amorphous GeSe2, one triplet O2 molecule, at one cell's lowest site, centred 3.32 Å from the nearest atom of the undisturbed glass, closest contact O to Se 3.17 Å | r²SCAN on r²SCAN+rVV10 geometries (remark: not checked against measurements; a learned potential made the glass; the search can miss sites where the gas takes an electron or reacts) | insertion energy (from the gas phase, negative when bound): -0.01 eV
interstitial Ru in amorphous ZrSiO4, defect charge -1, E_F at mid-gap, mean over cells (lowest-energy site in each) | r²SCAN (remark: not checked against measurements; a learned potential made the glass) | solution energy referenced to bulk Ru: 4.64 eV | insertion energy relative to an isolated Ru atom: -1.63 eV
Nb2N [P-31m, No. 162], Pd on the Nb site (Pd_Nb), rich limits from the elemental reference phases or the onset of spontaneous vacancy formation, neglecting secondary compound phases | optB86b-vdW on r²SCAN geometries (remark: not checked against measurements) | solution energy of Pd under Nb-rich conditions, relative to bulk Pd: 2.32 eV | solution energy of Pd under N-rich conditions, relative to bulk Pd: 0.75 eV
RuSi [Pm-3m, No. 221], Os on the Si site (Os_Si), rich limits from the elemental reference phases or the onset of spontaneous vacancy formation, neglecting secondary compound phases | r²SCAN (remark: not checked against measurements; may not be converged with the cell's size) | solution energy of Os under Ru-rich conditions, relative to bulk Os: 3.68 eV | solution energy of Os under Si-rich conditions, relative to bulk Os: 3.95 eV
TaN [P-6m2, No. 187], Mg on the Ta site (Mg_Ta), rich limits from the elemental reference phases or the onset of spontaneous vacancy formation, neglecting secondary compound phases | optB86b-vdW on r²SCAN geometries (remark: not checked against measurements) | solution energy of Mg under Ta-rich conditions, relative to bulk Mg: 2.37 eV | solution energy of Mg under N-rich conditions, relative to bulk Mg: -0.30 eV
TiSi2 [Cmcm], Ca on Ti's site | RPBE on r²SCAN geometries (remark: not checked against measurements) | dissolution energy of Ca with elemental bulk Ca and Ti as reference states: 2.41 eV
Ta4N5 [I4/m, No. 87], Na interstitial (Na_i) | PBEsol on r²SCAN geometries (remark: not checked against measurements) | solution energy of Na relative to bulk Na: 0.51 eV
TiC [Fm-3m, No. 225], Ir on the C site (Ir_C), rich limits from the elemental reference phases or the onset of spontaneous vacancy formation, neglecting secondary compound phases | RPBE on r²SCAN geometries (remark: not checked against measurements) | solution energy of Ir under Ti-rich conditions, relative to bulk Ir: 4.95 eV | solution energy of Ir under C-rich conditions, relative to bulk Ir: 5.45 eV
one Ag interstitial in carbon-doped oxide (SiCOH) with one in four bridges being CH2, defect charge +1, E_F at mid-gap, mean over cells (lowest-energy site in each) | DD-PBE0 on r²SCAN geometries (remark: not checked against measurements; the glass is a bond-switching model) | insertion energy relative to an isolated Ag atom: -0.74 eV
boron-doped amorphous silica (4 B per 15 Si, Si30B8O72 supercell), one triplet O2 molecule, lowest-energy solute site in one amorphous cell, centred 3.15 Å from the nearest atom of the solute-free host, minimum solute–host separation r(O–O) = 3.18 Å | r²SCAN on r²SCAN+rVV10 geometries (remark: not checked against measurements; the glass is a bond-switching model; the search can miss sites where the gas takes an electron or reacts) | insertion energy (from the gas phase, negative when bound): -0.11 eV
PtAl2 [Fm-3m, No. 225], Ag on the Al site (Ag_Al) | PBEsol on r²SCAN geometries (remark: not checked against measurements) | dissolution energy of Ag with elemental bulk Ag and Al as reference states: 1.58 eV
amorphous Zr2Al2O7, one N2 molecule, at one cell's lowest site, centred 2.17 Å from the nearest atom of the undisturbed glass, closest contact N to Zr 2.47 Å | r²SCAN+rVV10 (remark: not checked against measurements; a learned potential made the glass; bonds of the glass change; for the intact gas, which may also react with the glass) | insertion energy (from the gas phase, negative when bound): 1.08 eV | ZPE term in the dissolution energy: 0.08 eV